| formula | space group | case | functional | remark | result |
|---|---|---|---|---|---|
| SrMg₂Ag₄ | I4/mmm, tetragonal | +1% [110] uniaxial strain | DFT-PBEsol | - | energy relative to the unstrained cell 0.460 meV/atom; uniaxial stress, positive in tension 0.742 GPa |
| Bi₂Al₂Te₃S₃ | Pm, monoclinic | - | r²SCAN+rVV10 | - | energy of formation -0.51 eV per atom |
| Rb2CoF6 | Fm-3m | -3.6% uniaxial strain along [001] | DFT-PBEsol | doubtful | energy relative to the unstrained cell 1.263 meV/atom; uniaxial stress, positive in tension -0.719 GPa |
| N | C2/c | at 6 GPa | HSE06+D3 | - | mean electron mass 1.31 electron masses |
| TaNbW2Co8 | P3m1 | - | DFT-r2SCAN | - | energy of formation 0.08 eV per atom |
| HfZrN₂ | C2/m, monoclinic | - | DFT-r2SCAN | - | lattice constant a 14.02 Å; lattice constant b 3.212 Å; lattice constant c 6.450 Å; density 10.48 g/cm³; mean distance to the nearest neighbour 2.242 Å; β of the conventional cell 103.1 ° |
| 2H-vanadium(IV) telluride | - | - | DFT (LDA) | - | density of states within about 0.2 eV of the Fermi level 0.761 states/eV per atom; spin polarisation near the Fermi level -19.10 %; largest spin moment on one atom 0.611 μB |
| C₆H₁₈AlCl₃N₂ | Pnma, orthorhombic | +2% [100] uniaxial strain | SCAN+rVV10 | - | computed smallest direct gap 6.481 eV |
| MgY₂HfO₆ | R3̄, rhombohedral | - | DFT-HSE06 | - | computed smallest direct gap 6.254 eV; hole mass (harmonic mean over directions) 1.361 m_e |
| Ga2B2N3As | Imm2 | on the lattice of Al2B2N3As | DFT-r2SCAN | doubtful | mean electron mass 0.90 electron masses |
| Ti₆Si₂BC | C2/m, monoclinic | (001)-plane biaxial strain: -1% | DFT-r2SCAN | - | volume 13.7 Å³ per atom |
| La₄HF₃Cl₈ | Imm2, orthorhombic | at 0.5 gigapascals | HSE06+D3 | - | computed smallest direct gap 5.570 eV |